{"compound": "YCl (yttrium monochloride)", "system": "two-dimensional crystal", "method": "PBEsol", "a [Å]": 3.661, "separation of the outermost nuclei along the surface normal [Å]": 6.316}